* Zn$_3$GaO$_3$N (P3m1, No. 156): DFT-HSE06 calculated band-gap energy 2.37 eV